| crystal | system | functional | remark | binding energy Eb of the magnesium 2p3/2 level with respect to the vacuum level of the surface without adsorbates (calibrated to one measured line) [eV] |
|---|---|---|---|---|
| clean MgO(100) | surface Mg atom (bonded to 5 O, and to Al of the adsorbate; 0.1 Å below the adsorbate-free surface's top heavy atom; one of 2 alike) beside the adsorbed product of the step AlMe3 → AlMe2* + Me*, adsorbate coverage of 0.71 per nm² | r2SCAN ΔSCF on r2SCAN+rVV10 geometries | its lab check passed, but had no case like this; its calibration, in a metal, may not carry over; the product may have lower forms | 53.59 |